Computed values

MACE-MPA-0 (machine-learned potential) run on Ga2Al3P5 (R3m), at 1 GPa finished: volume = 20.5 Å³/atom
r²SCAN+D3(BJ)-ATM run on ClCs5F4 (C2/m) finished: lowest optical phonon at the zone centre (negative if imaginary) = 35.33 cm⁻¹, mean electronic relative permittivity = 2.330, long-wavelength refractive index (mean over directions) = 1.526
r²SCAN+D3(BJ) run on InGaTe2 (P3m1), -2.4% biaxial strain in the (0001) plane finished: lowest optical phonon at the zone centre (negative if imaginary) = 15.68 cm⁻¹
DFT-r2SCAN run on PbS4Zn3 (I-42m) finished: mean electron mass = 0.36 m_e
SCAN run on CSiTi2 (P63/mmc), +1.5% isotropic strain within the (0001) plane finished: volume = 13.1 Å³/atom
DFT (LDA) run on ferrous sulfide (P4/nmm), -1% strain applied along the [100] axis finished: density of states within about 0.2 eV of the Fermi level = 0.530 states/eV per atom, mean Fermi velocity = 3.109 10⁵ m/s, energy relative to the unstrained cell = 0.430 meV/atom, uniaxial stress, positive in tension = -0.873 GPa
DFT-r2SCAN run on Fr2Ag3Au3S4 (P-1) finished: energy of formation = -0.56 eV/atom
optB86b-vdW run on Cu2Pb3GeAs6 (P1) finished: density of states within about 0.4 eV of the Fermi level = 0.252 states/eV per atom
rSCAN run on MoV (Pm-3m) finished: density of states within about 0.2 eV of the Fermi level = 0.673 states/eV per atom, mean Fermi velocity = 6.711 10⁵ m/s
SevenNet-0 (machine-learned potential) run on Sc3InN4 (P-43m) finished: volume = 14.9 Å³/atom
DFT-HSE06 run on CGaSc2 (R3m) finished: lowest optical phonon at the zone centre (negative if imaginary) = 89.69 cm⁻¹
DFT-PBEsol run on AlGa3P3Sb (P3m1) finished: bulk modulus = 73 GPa